First-principles data

RbCuPdF<sub>5</sub> (#74) by r2SCAN+U -> volumetric mass density 4.69 g/cc, energy above the convex hull of competing phases 15 meV atom⁻¹
TaMn6Pd (Amm2), (013) surface by r2SCAN -> surface energy per unit area 1.95 J m⁻²